r2SCAN+rVV10 gives the reaction Al* + 3 F* + 2 SiCl4(g) → Al vacancy + AlFCl2(g) + 2 SiFCl3(g) at a top Al atom (originally bonded to 5 F) on 5-coordinate surface site on α-AlF3(01-12) (1.92 nm² supercell) (remark: this method missed its lab check on which materials etch) a ΔE_overall per atom removed of 5.04 eV.
rev-vdW-DF2//r2SCAN+rVV10 gives the etch reaction HfF4(s) + PMe3(g) → HfF4(PMe3)(g) of HfF4 in its bulk form (space group C2/c) (remark: only r2SCAN+rVV10 has a lab check's verdict) a ΔE_overall per atom removed of 1.13 eV.
HSE06-D3(BJ)//r2SCAN+rVV10 predicts that the etch reaction NiCl2(s) + DME(g) → NiCl2(DME)(g) (DME = 1,2-dimethoxyethane) of bulk NiCl2 (space group R-3m) (remark: only r2SCAN+rVV10 has a lab check's verdict) has a ΔE_overall per atom removed of 1.20 eV.
r2SCAN+rVV10 gives the reaction Mg* + 2 Cl* + HBr(g) → Mg vacancy + MgClBr(g) + HCl(g) at a top Mg atom (originally bonded to 5 Cl) on MgCl2(10-14) (1.56 nm² cell) (remark: this method missed its lab check on which materials etch) a ΔE_overall per atom removed of 3.29 eV.
ωB97M-V//r2SCAN+rVV10 predicts that the etch reaction SrF2(s) + 2 Hacac(g) → Sr(acac)2(g) + 2 HF(g) of SrF2 in its bulk form (space group Fm-3m) (remark: only r2SCAN+rVV10 has a lab check's verdict) has a ΔE_overall per atom removed of 3.47 eV.
rev-vdW-DF2//r2SCAN+rVV10 gives the reaction Hf* + 4 F* + TMEDA(g) → Hf vacancy + HfF4(TMEDA)(g) (TMEDA = tetramethylethylenediamine) at a top Hf atom (originally bonded to already come out onto the surface, 6.3 Å from its site, and has 6 F) on HfO2(-111) (monoclinic, fluorinated surface, 18.3 F/nm²) (reconstructed surface, 1.31 nm² cell) (remark: not checked against measurements; the surface has many rebuilt forms, and lower ones may exist; the surface is metastable, as it has a lower form) a ΔE_overall per atom removed of 0.40 eV.
r2SCAN+rVV10 predicts that the etch reaction HfF4(s) + 2 Hhfac(g) → HfF2(hfac)2(g) + 2 HF(g) of bulk HfF4 (space group C2/c) has a ΔE_overall per atom removed of 2.20 eV.
rev-vdW-DF2//r2SCAN+rVV10 predicts that the reaction Al* + 3 F* + 2 PMe3(g) → Al vacancy + AlF3(PMe3)2(g) at a top Al atom (originally bonded to 4 F and 2 O) on amorphous AlOF model (reconstructed surface, 1.39 nm² cell) (remark: not checked against measurements; one site of one small amorphous model) has a ΔE_overall per atom removed of 2.60 eV.